heavily doped AlP (F-43m) with 1.56% substitution of Al by Be ([Be] = 3.8×10²⁰ cm⁻³) (periodic neutral impurities, r2SCAN lattice of the undoped host, spin-orbit coupling neglected) was studied in LAK on r²SCAN geometries (remark: not checked against measurements), where its Fermi velocity relative to that of the undoped band, corrected for supercell zone folding equals 0.96, its Bloch spectral weight of the unfolded band at the Fermi level E_F equals 91 %, its proportion of the band's wavefunction weight on Be sites at E = E_F equals 1.1 % and its percentage contribution of the replaced atom to the undoped band at the Fermi level equals 0.3 %.
Within LAK on r²SCAN geometries, heavily doped GaSb (F-43m) with 3.12% substitution of Ga by Mg ([Mg] = 5.5×10²⁰ cm⁻³) (periodic dopant array, charge state q = 0, cell fixed to the undoped r2SCAN+rVV10 lattice, no SOC) (remark: not checked against measurements) is found to have a Fermi velocity relative to that of the undoped band, corrected for supercell zone folding of 0.97, a Bloch spectral weight of the unfolded band at the Fermi level E_F of 95 %, a proportion of the band's wavefunction weight on Mg sites at E = E_F of 0.5 % and a percentage contribution of the replaced atom to the undoped band at the Fermi level of 0.8 %.
heavily doped BP (F-43m) with 1.56% substitution of P by C ([C] = 6.7×10²⁰ cm⁻³) (periodic neutral impurities, r2SCAN lattice of the undoped host, spin-orbit coupling neglected) was studied in HSE06 on r²SCAN geometries (remark: not checked against measurements), where its Fermi velocity relative to that of the undoped band, corrected for supercell zone folding equals 1, its Bloch spectral weight of the unfolded band at the Fermi level E_F equals 98 %, its proportion of the band's wavefunction weight on C sites at E = E_F equals 1.5 % and its percentage contribution of the replaced atom to the undoped band at the Fermi level equals 0.9 %.
tin-doped anatase TiO2 (I41/amd), 3.12% Ti-site substitution, 9.1×10²⁰ cm⁻³ (periodic neutral impurities, r2SCAN lattice of the undoped host, spin-orbit coupling neglected) was studied in r²SCAN (remark: not checked against measurements), where its CB group velocity divided by that of the pristine host, corrected for supercell folding and taken at the level one electron per impurity atom would reach equals 0.98, its spectral weight retained by the unfolded CB at the energy that one electron per dopant would fill it to equals 90 %, its Sn character of the CB (at E_F for 1 e⁻ per dopant) equals 0.0 % and its pre-doping CB weight on the replaced atom at E_F for 1 e⁻ per dopant equals 3.0 %.
Within TASK on r²SCAN geometries, MgZnO2:F (space group Pmc2₁) with F substituting 3.12% of O, [F_O] = 1.3×10²¹ cm⁻³ (ordered alloy, periodic array of neutral dopants, site beside 2 Mg and 2 Zn, at the undoped r2SCAN lattice, site symmetry m, no spin-orbit coupling) (remark: not checked against measurements; another form is close in energy, and other methods may prefer it) is found to have a Fermi velocity relative to that of the undoped band, corrected for supercell zone folding of 0.98, a Bloch spectral weight of the unfolded band at the Fermi level E_F of 97 %, a proportion of the band's wavefunction weight on F sites at E = E_F of 1.4 % and a percentage contribution of the replaced atom to the undoped band at the Fermi level of 2.1 %.
In2O3 (Ia-3) with Bi on 1.56% of the In sites (4.8×10²⁰ cm⁻³) (periodic array of neutral dopants, site beside 6 O, at the undoped r2SCAN lattice, site symmetry -3, no spin-orbit coupling) was studied in r²SCAN (remark: not checked against measurements; another form is close in energy, and other methods may prefer it), where its CB group velocity divided by that of the pristine host, corrected for supercell folding and taken at the level one electron per impurity atom would reach equals 0.93, its spectral weight retained by the unfolded CB at the energy that one electron per dopant would fill it to equals 88 %, its Bi character of the CB (at E_F for 1 e⁻ per dopant) equals 1.4 % and its pre-doping CB weight on the replaced atom at E_F for 1 e⁻ per dopant equals 0.9 %.
Within TASK on r²SCAN geometries, MgZnO2:Ga (space group Pmc2₁) with Ga substituting 12.5% of Zn, [Ga_Zn] = 2.6×10²¹ cm⁻³ (periodically doped ordered alloy, neutral impurities, r2SCAN cell parameters from before doping, excluding SOC) (remark: not checked against measurements) is found to have a Fermi velocity relative to that of the undoped band, corrected for supercell zone folding of 1, a Bloch spectral weight of the unfolded band at the Fermi level E_F of 96 %, a proportion of the band's wavefunction weight on Ga sites at E = E_F of 9.2 % and a percentage contribution of the replaced atom to the undoped band at the Fermi level of 4.3 %.
Within r²SCAN, heavily doped ZnTe (F-43m) with 1.56% substitution of Te by As ([As] = 2.8×10²⁰ cm⁻³) (periodic dopant array, charge state q = 0, cell fixed to the undoped r2SCAN+rVV10 lattice, no SOC) (remark: not checked against measurements) is found to have a Fermi velocity relative to that of the undoped band, corrected for supercell zone folding of 0.96, a Bloch spectral weight of the unfolded band at the Fermi level E_F of 92 %, a proportion of the band's wavefunction weight on As sites at E = E_F of 3.5 % and a percentage contribution of the replaced atom to the undoped band at the Fermi level of 1.3 %.
heavily doped AlP (F-43m) with 1.56% substitution of Al by C ([C] = 3.8×10²⁰ cm⁻³) (periodic neutral impurities, r2SCAN lattice of the undoped host, spin-orbit coupling neglected) was studied in LAK on r²SCAN geometries (remark: not checked against measurements), where its CB group velocity divided by that of the pristine host, corrected for supercell folding and taken at the level one electron per impurity atom would reach equals 0.88, its spectral weight retained by the unfolded CB at the energy that one electron per dopant would fill it to equals 80 %, its C character of the CB (at E_F for 1 e⁻ per dopant) equals 5.8 % and its pre-doping CB weight on the replaced atom at E_F for 1 e⁻ per dopant equals 0.8 %.
Within r²SCAN, cubic SrTiO3 (Pm-3m) with La on 6.25% of the Sr sites (1.0×10²¹ cm⁻³) (periodic array of neutral dopants, at the undoped r2SCAN lattice, no spin-orbit coupling) (remark: not checked against measurements; forms that distort the whole host were lower) is found to have a Fermi velocity relative to that of the undoped band, corrected for supercell zone folding of 0.98, a Bloch spectral weight of the unfolded band at the Fermi level E_F of 99 %, a proportion of the band's wavefunction weight on La sites at E = E_F of 0.3 % and a percentage contribution of the replaced atom to the undoped band at the Fermi level of 0.1 %.
heavily doped AlAs (F-43m) with 3.12% substitution of Al by Si ([Si] = 6.8×10²⁰ cm⁻³) (periodic neutral impurities, r2SCAN lattice of the undoped host, spin-orbit coupling neglected) was studied in LAK on r²SCAN geometries (remark: not checked against measurements), where its Fermi velocity relative to that of the undoped band, corrected for supercell zone folding equals 0.89, its Bloch spectral weight of the unfolded band at the Fermi level E_F equals 82 %, its proportion of the band's wavefunction weight on Si sites at E = E_F equals 11 % and its percentage contribution of the replaced atom to the undoped band at the Fermi level equals 1.9 %.
Within TASK on r²SCAN geometries, Zn2SnO4 (P4122) with 25% Sb substitution for Sn (3.1×10²¹ cm⁻³) (periodic neutral impurities, r2SCAN lattice of the undoped host, spin-orbit coupling neglected) (remark: not checked against measurements) is found to have a Fermi velocity relative to that of the undoped band, corrected for supercell zone folding of 0.92, a Bloch spectral weight of the unfolded band at the Fermi level E_F of 72 %, a proportion of the band's wavefunction weight on Sb sites at E = E_F of 26 % and a percentage contribution of the replaced atom to the undoped band at the Fermi level of 6.4 %.